Within r2SCAN meta-GGA, B6 Rh1 Zr2 in Pbam is found to have an electric field gradient V$_{zz}$ at Rh of 4.22 ×10²¹ V/m² and a quadrupole asymmetry parameter for rhodium of 0.52.